Computed values

WPO$_5$ (space group P2$_1$2$_1$2$_1$) was studied in r²SCAN+U, where its mean Bader basin volume V$_{Bader}$ of W equals 9.8 Å³, its mean Bader basin volume V$_{Bader}$ of P equals 2.8 Å³ and its mean Bader basin volume V$_{Bader}$ of O equals 15.4 Å³.
Within r2SCAN meta-GGA, orthorhombic perovskite GaLaO$_3$ is found to have a mean Bader basin volume V$_{Bader}$ of La of 17.2 Å³, a mean Bader basin volume V$_{Bader}$ of Ga of 6.7 Å³ and a mean Bader basin volume V$_{Bader}$ of O of 11.7 Å³.